We ran PET-OMAD-S (machine-learned potential) on cubic NaCaCdSb [F-43m, cubic] and found that its heat of formation is -0.49 eV/atom.
We ran RS-DDH on orthorhombic KHg2AlS4 [I222, orthorhombic] and found that its calculated minimum direct band gap is 3.377 eV.
We ran DD-r2SCANH on alpha-diarsenic tritelluride (+2% biaxial strain in the (001) plane) and found that its calculated energy gap is 0.54 eV. Measurements on unstrained As2Te3 (C2/m) find a band gap of 1.0 eV (298 K).
We ran MACE-MPA-0+D3(BJ) (machine-learned potential) on BiInO3 [R3c] and found that its heat of formation is -1.63 eV/atom.